r²SCAN+U run on UNa2Cs3Cl9 (#164) finished: effective density of states at the valence band edge at room temperature = 7.2e+20 cm⁻³, separation of the two highest valence bands in the VBM spin channel = 0.00 eV, absolute VBM↑–VBM↓ separation = 0.08 eV
DFT-HSE06 run on PdP2O6 (#15) finished: calculated energy band gap = 3.90 eV
DFT-r2SCAN run on La2MgIn3 (Fmmm) finished: La 5d orbital occupancy per atom = 2.3, centroid of the occupied La 5d PDOS (E_F = 0) = -1.61 eV, La 4f orbital occupancy per atom = 0.1, centroid of the occupied La 4f PDOS (E_F = 0) = -1.22 eV, In 5s orbital occupancy per atom = 1.1, centroid of the occupied In 5s PDOS (E_F = 0) = -5.72 eV
r²SCAN+rVV10 run on C3H4Cl2CuN2S (P21/c) finished: hole eff. mass (c direction) = 9.7 m₀, hole eff. mass (b direction) = 20 m₀, m_h* normal to the bc plane = 40 m₀
DFT-r2SCAN run on MgSc2S3 (P-3m1) finished: V_zz at the Mg nucleus = 0.03 ×10²¹ V/m², V_zz at the Sc nucleus = 0.02 ×10²¹ V/m²
DFT-r2SCAN run on Ag2Pt3 (#166) finished: bare plasma frequency ω_pl = 6.82 eV, rms band velocity at the Fermi level = 6.01 ×10⁵ m/s, λ × ρ_0 = 7.59 ×10⁻¹⁶ Ω m², minimum plasma frequency = 4.58 eV, largest principal plasma frequency = 7.70 eV, product of resistivity and electron mean free path along the most favourable axis = 6.09 ×10⁻¹⁶ Ω m²
DFT-HSE06 run on VTl2Cl4 (#139) finished: calculated energy band gap = 3.39 eV
DFT-r2SCAN run on Ca2TlNaF8 (#47) finished: V_zz at the Na nucleus = -0.76 ×10²¹ V/m², η of the EFG at Na = 0.55, magnitude of e²qQ/h at the Na site = 1.90 MHz, highest NQR transition frequency for Na = 0.997 MHz, V_zz at the Tl nucleus = 14.3 ×10²¹ V/m², η of the EFG at Tl = 0.43
r²SCAN+rVV10 run on Ca4Te3S (P2/c) finished: stiffness coefficient c46 = 9.5 GPa
DFT-r2SCAN run on Cs8Au5At (I-4) finished: D(E_F) = 0.85 per eV per atom
DFT-r2SCAN run on AuNb5Ta4 (#123) finished: formation energy from the elements = -0.02 eV per atom
r²SCAN+rVV10 run on Na2ScPaTe4 (P2/m) finished: minimum Sc–Te interatomic distance = 2.98 Å, minimum Pa–Te interatomic distance = 3.09 Å, minimum Na–Te interatomic distance = 3.12 Å